DFT results

crystal, space group, functional, remark, result
tetragonal GaCoHf4, P4/mcc, "r2SCAN, for the best-conducting or the mean polarisation", above a zero of ε1 at 2.31 eV that is too damped to count, energy ħω_pl of the lowest plasma resonance (highest-conductivity or mean polarisation) 16.54 eV
monoclinic Zr6BN4, C2/m, r2SCAN meta-GGA, -, V/N 13.7 Å³ per atom